{"compound": "HfNi3P4PdZr2", "space_group": "Pm", "method": "DFT (LDA)", "DOS within ~0.4 eV of E_F [states/eV per atom]": 0.346}
{"compound": "Al3Hf2Ru", "space_group": "P63/mmc", "system": "[11-20] axis strained uniaxially by +3.6%", "method": "DFT-PBEsol", "DOS within ~0.4 eV of E_F [states/eV per atom]": 0.772, "strain energy [meV per atom]": 12.43, "uniaxial stress (tension positive) [GPa]": 6.629}
{"compound": "YBa2Ag3O6", "space_group": "P4/mmm", "method": "optB88-vdW", "DOS within ~0.4 eV of E_F [states/eV per atom]": 0.115}
{"compound": "HgPbSe6Sn4", "space_group": "P2/m", "method": "DFT-PBEsol", "DOS within ~0.4 eV of E_F [states/eV per atom]": 0.273}
{"compound": "Co2Ru5", "space_group": "C2/m", "system": "parallel spins", "method": "DFT (LDA)", "DOS within ~0.4 eV of E_F [states/eV per atom]": 1.173, "spin polarization near the Fermi level [%]": -13.76, "largest on-site spin moment [μ_B]": 1.404}
{"compound": "Zr3Ta4C7", "space_group": "R3m", "system": "-1.5% biaxial strain in the (0001) plane", "method": "DFT-PBEsol", "DOS within ~0.4 eV of E_F [states/eV per atom]": 0.272, "strain energy [meV per atom]": 9.991, "mean in-plane stress (negative in compression) [GPa]": -9.325}
{"compound": "CdHf4Mg3Pd6", "space_group": "Pm", "method": "rVV10", "remark": "doubtful: the average over energy may be far from the value at the Fermi level itself, and can even change the other way", "DOS within ~0.4 eV of E_F [states/eV per atom]": 0.710}
{"compound": "PdNi5Te6Se2", "space_group": "R3m", "system": "+1% biaxial strain in the (0001) plane", "method": "DFT-PBEsol", "DOS within ~0.4 eV of E_F [states/eV per atom]": 0.609, "strain energy [meV per atom]": 1.340, "mean in-plane stress (negative in compression) [GPa]": 1.125}
{"compound": "Co3Pu4Y", "space_group": "I4/mcm", "method": "AM05", "remark": "doubtful", "DOS within ~0.4 eV of E_F [states/eV per atom]": 2.810, "spin polarization near the Fermi level [%]": 69.55, "largest on-site spin moment [μ_B]": 5.009}
{"compound": "Co3PdTe8", "space_group": "C2/m", "system": "-0.8% uniaxial strain along [010]", "method": "WC", "DOS within ~0.4 eV of E_F [states/eV per atom]": 0.588}
{"compound": "La4AgZn2Al", "space_group": "C2/m", "system": "R-3m order", "method": "HSE12s", "DOS within ~0.4 eV of E_F [states/eV per atom]": 0.778}
{"compound": "CoIn2", "space_group": "Fddd", "system": "[001] axis strained uniaxially by -0.75%", "method": "HISS", "DOS within ~0.4 eV of E_F [states/eV per atom]": 0.391, "strain energy [meV per atom]": 0.519, "uniaxial stress (tension positive) [GPa]": -1.289}
{"compound": "O8Ru3W", "space_group": "C2/m", "system": "under 5 GPa pressure", "method": "MS-PBEl", "DOS within ~0.4 eV of E_F [states/eV per atom]": 0.527}
{"compound": "Se5Ta", "space_group": "Cmcm", "system": "under 1.5 GPa pressure", "method": "r2SCAN-L", "DOS within ~0.4 eV of E_F [states/eV per atom]": 0.361}
{"compound": "PuSi3", "space_group": "P4/mmm", "method": "PBEsol+SOC", "DOS within ~0.4 eV of E_F [states/eV per atom]": 0.922, "largest on-site spin moment [μ_B]": 3.737, "largest orbital moment magnitude on any atom [μ_B]": 1.416}
{"compound": "Ni6TeSe7", "space_group": "Cm", "system": "on the lattice of Pd6TeSe7", "method": "DFT-HSE06", "DOS within ~0.4 eV of E_F [states/eV per atom]": 0.401}
{"compound": "SrCuMnGe2", "space_group": "C2", "method": "DFT-r2SCAN", "remark": "not the ground state", "DOS within ~0.4 eV of E_F [states/eV per atom]": 0.370, "spin polarization near the Fermi level [%]": -6.46, "largest on-site spin moment [μ_B]": 3.984}
{"compound": "Br3CoCs", "space_group": "Pm-3m", "method": "SCAN", "remark": "not the ground state", "DOS within ~0.4 eV of E_F [states/eV per atom]": 0.925, "spin polarization near the Fermi level [%]": -63.96, "largest on-site spin moment [μ_B]": 2.310}
{"compound": "Au7In2Pd2", "space_group": "Immm", "method": "TASK", "DOS within ~0.4 eV of E_F [states/eV per atom]": 0.283}
{"compound": "Cr3Hf2Ta3C8", "space_group": "P2/m", "method": "DFT-HSE06", "DOS within ~0.4 eV of E_F [states/eV per atom]": 0.175, "spin polarization near the Fermi level [%]": 29.47, "largest on-site spin moment [μ_B]": 2.438}
{"compound": "Ge5Si7C4", "space_group": "Pm", "system": "at 10 GPa", "method": "TM", "DOS within ~0.4 eV of E_F [states/eV per atom]": 0.108}
{"compound": "LaCu3O4", "space_group": "Pm-3n", "method": "DFT-HSE06", "DOS within ~0.4 eV of E_F [states/eV per atom]": 0.307}
{"compound": "Al4Cu2NbTa", "space_group": "C2", "method": "BEEF-vdW", "DOS within ~0.4 eV of E_F [states/eV per atom]": 0.695}
{"compound": "O8Ta3", "space_group": "Pmma", "system": "[010] axis strained uniaxially by -1.5%", "method": "HSEsol", "DOS within ~0.4 eV of E_F [states/eV per atom]": 0.276, "strain energy [meV per atom]": 4.724, "uniaxial stress (tension positive) [GPa]": -8.054}